{"compound": "HfPtSSe3", "space_group": "Pm", "method": "r2SCAN+D3(BJ)", "volumetric mass density [g/cm^3]": 7.938, "⟨dNN⟩ [Å]": 2.492, "lattice constant a [Å]": 5.973, "b [Å]": 3.687, "unit-cell edge length c [Å]": 6.103, "β (conventional cell) [°]": 90.64}